- Ta at the (11-22)[1-100] symmetric tilt grain boundary in hcp Ru, one solute atom per 0.95 nm²: r2SCAN (remark: not checked against measurements; the host has moments that may be an artifact) free-surface segregation energy from a substitutional site in bulk Ru (negative if bound) (solute at its most stable site on either fracture surface) -0.40 eV
- Ta at the coincidence interface of Ru(0001) with N-terminated TiN(111), one solute atom per 1.01 nm², matched at 16:13 surface cells, rotated by 13.9°, TiN strained by 0.3% and 0.3%: r2SCAN (remark: not checked against measurements; an idealized interface, with no sites tried inside the TiN) free-surface segregation energy from a substitutional site in bulk Ru (negative if bound) (solute on the Ru fracture surface) -0.49 eV